Crystal & Space group & System & Functional & Remark & Result & experiment \\
\hline
BaAuO2 & C2/m & - & LDA & - & near-Fermi-level density of states (DOS, window half-width ≈ 0.4 eV) 1.036 states/eV per atom & - \\
Ti$_4$MoV$_3$C$_4$ & R3m & - & AM05 & - & near-Fermi-level density of states (DOS, window half-width ≈ 0.4 eV) 0.869 states/eV per atom & - \\
ScAgAl & Amm2 & - & PBEsol & doubtful: it relaxed to a cell whose proportions differ from the given one's by over 8% & near-Fermi-level density of states (DOS, window half-width ≈ 0.4 eV) 0.687 states/eV per atom; maximum zone-centre vibrational frequency of the computational cell 306.1 cm-1 & - \\
Fe$_3$IrN & Pm$\bar{3}$m & - & LDA & - & near-Fermi-level density of states (DOS, window half-width ≈ 0.4 eV) 1.093 states/eV per atom; spin polarization P close to the Fermi level -19.92 %; largest atomic spin magnetic moment 2.332 Bohr magnetons & - \\
Al3NiPt4 & I4/mmm & - & LDA & - & near-Fermi-level density of states (DOS, window half-width ≈ 0.4 eV) 0.423 states/eV per atom & - \\
CsCl-type TiCo & - & - & r2SCAN+SOC & - & near-Fermi-level density of states (DOS, window half-width ≈ 0.4 eV) 0.644 states/eV per atom; largest atomic spin magnetic moment 1.380 Bohr magnetons; max. abs. orbital moment on a single atom 0.039 Bohr magnetons & - \\
Ti$_3$GaN$_4$ & Pm$\bar{3}$m & - & HSE06 & - & near-Fermi-level density of states (DOS, window half-width ≈ 0.4 eV) 0.313 states/eV per atom & - \\
magnetite (ferroferric oxide) & - & uniaxial ε_[001] = +3%, ε$_⊥$ = 0 & PBEsol & - & near-Fermi-level density of states (DOS, window half-width ≈ 0.4 eV) 0.893 states/eV per atom; spin polarization P close to the Fermi level -94.18 %; largest atomic spin magnetic moment 3.203 Bohr magnetons & unstrained Fe3O4 (Fd-3m): ordered moment 3.6 μB (single crystal, for Fe, 298 K, B (octahedral) site, possibly 1.2% Ti, room temperature uncertain) \\